{"formula": "BaZnAsF", "sg": "P4/nmm", "case": "temperature: 300", "xc": "r²SCAN+rVV10", "τ_4ph⁻¹/τ_tot⁻¹ for heat-carrying modes (r2SCAN-BTE, T = 300 K) [%]": 7, "phonon MFP at 50% of cumulative κL at 300 K from the Boltzmann transport equation with r2SCAN [nm]": 24.7}
{"formula": "CoPdO2", "sg": "P63/mmc", "xc": "r²SCAN", "spectral bandwidth of optical hyperbolicity [eV]": 0.52, "C* (CIE L*C*h)": 2, "CIE 1976 lightness (L*)": 67, "red–green coordinate a*": 2, "color coordinate b*": -2, "minimum plasma frequency over polarization directions [eV]": 0.17}
{"formula": "SnTa2Se4", "sg": "R-3m", "xc": "r²SCAN+rVV10", "volume [Å^3/atom]": 23}
{"formula": "TaTc2P", "sg": "Fm-3m", "xc": "PBE", "volume [Å^3/atom]": 14}